Simulation summary

Task: estimate the r2SCAN meta-GGA result for KNaZrCl6 (I-4) (remark: doubtful).
Answer: hole effective mass (harmonic mean over directions) 2.191 m_e

Task: estimate the WC result for CsBeAs (No. 187).
Answer: hole effective mass (harmonic mean over directions) 0.375 m_e, GH 27.90 GPa, Young's modulus E in the Hill approximation 67.78 GPa, total-energy difference E − E_C2/m 87.66 meV atom⁻¹ and νH 0.215

Q: What does PBEsol+D3 give for Rb4AuI2Cl (P2/m) (remark: doubtful)?
A: The hole effective mass (harmonic mean over directions) is 1.838 m_e.

Task: estimate the DFT (PBEsol) result for K₅H₄Cl (No. 71) (remark: doubtful).
Answer: hole effective mass (harmonic mean over directions) 2.150 m_e

Task: estimate the AM05 result for ordered Sr₀.₅Ca₀.₅S (No. 166).
Answer: hole effective mass (harmonic mean over directions) 0.491 m_e, GH 36.90 GPa, Young's modulus E in the Hill approximation 90.48 GPa, c11 100.8 GPa and c12 28.28 GPa

Task: estimate the r²SCAN+D3(BJ)+SOC result for BeHgZn2S4 (R3m).
Answer: hole effective mass (harmonic mean over directions) 0.552 m_e

Q: What does TASK give for ordered Ge₀.₂Si₀.₈C (No. 44) (remark: doubtful)?
A: The hole effective mass (harmonic mean over directions) is 0.527 m_e.

Task: estimate the DFT (PBEsol) result for Tl₂BiOF₅ (No. 107) (remark: doubtful).
Answer: hole effective mass (harmonic mean over directions) 1.292 m_e

Task: estimate the HLE17 result for SrPbTeO6 (P312) (remark: doubtful).
Answer: hole effective mass (harmonic mean over directions) 5.241 m_e

Q: What does r2SCAN meta-GGA give for ZnZrO₃ (zinc zirconate) (No. 161) (remark: doubtful)?
A: The hole effective mass (harmonic mean over directions) is 2.998 m_e.

Task: estimate the AM05 result for LuScTi₂O₇ (No. 5) (remark: doubtful).
Answer: hole effective mass (harmonic mean over directions) 1.753 m_e

Task: estimate the AM05 result for HgZn4Te5 (R3m).
Answer: hole effective mass (harmonic mean over directions) 0.138 m_e

Task: estimate the DFT (PBEsol) result for Cd4SeS2Te (Pm).
Answer: hole effective mass (harmonic mean over directions) 0.205 m_e, GH 15.33 GPa, Young's modulus E in the Hill approximation 41.90 GPa, frequency of the highest optical mode at Γ in the computed cell 270.2 1/cm, energy of mixing ΔE_mix (reference states: Cd₄Se₃Te and Cd₄S₃Te, both in space group Pm) -2.615 meV atom⁻¹ and νH 0.367

Task: estimate the vdW-DF3-opt1 result for RbIF₂ (No. 194).
Answer: hole effective mass (harmonic mean over directions) 1.346 m_e

Q: What does optB88-vdW give for AgPO₃ (silver metaphosphate) (No. 12)?
A: The hole effective mass (harmonic mean over directions) is 1.111 m_e.

Q: What does r2SCAN meta-GGA give for Mg2KGaS4 (I-42m) (remark: doubtful)?
A: The hole effective mass (harmonic mean over directions) is 1.711 m_e.

Task: estimate the DFT (PBEsol) result for Cs₂SeF₂Br₂Cl₂ (No. 69).
Answer: hole effective mass (harmonic mean over directions) 2.218 m_e and frequency of the highest optical mode at Γ in the computed cell 447.1 1/cm

Q: What does r2SCAN meta-GGA give for LaLiOSe (P4/nmm)?
A: The hole effective mass (harmonic mean over directions) is 0.657 m_e.

Task: estimate the TASK result for InGa₂AlSb₄ (No. 82).
Answer: hole effective mass (harmonic mean over directions) 0.126 m_e

Q: What does DFT-LDA give for MgScIrSi (No. 216)?
A: The hole effective mass (harmonic mean over directions) is 0.496 m_e.

Task: estimate the DFT (PBEsol) result for RaSrBiAsO₆ (No. 146).
Answer: hole effective mass (harmonic mean over directions) 0.961 m_e, c11 180.6 GPa, c12 114.2 GPa, c13 94.58 GPa and c33 212.7 GPa

Q: What does r2SCAN meta-GGA give for Al₆AsN₅ (No. 157) (remark: doubtful)?
A: The hole effective mass (harmonic mean over directions) is 1.723 m_e.

Q: What does r2SCAN meta-GGA give for KTaN₂ (No. 122)?
A: The hole effective mass (harmonic mean over directions) is 0.968 m_e.

Task: estimate the r2SCAN meta-GGA result for CsKAuP (No. 40) (remark: doubtful: two programs disagree under PBEsol).
Answer: hole effective mass (harmonic mean over directions) 2.915 m_e